Q: What does r²SCAN give for Zr at the Σ13 (510)[001] symmetric tilt grain boundary in fcc Cu (one solute atom per 0.98 nm²) (remark: only its sign was checked against measurements)?
A: The change in Griffith work of interfacial separation per solute atom (Rice-Wang, negative if embrittling), solute at the energetically preferred site on either fracture surface is 1.29 eV and the Δ(2γ_int), solute at its most stable site on either fracture surface is 0.21 J m-2.

Q: What does r²SCAN give for Ca at the Σ3 (112)[11̄0] symmetric tilt grain boundary of bcc Mo (Γ = 1/0.73 atoms/nm²) (remark: only its sign was checked against measurements)?
A: The change in Griffith work of interfacial separation per solute atom (Rice-Wang, negative if embrittling), solute at the energetically preferred site on either fracture surface is -3.97 eV and the Δ(2γ_int), solute at its most stable site on either fracture surface is -0.87 J m-2.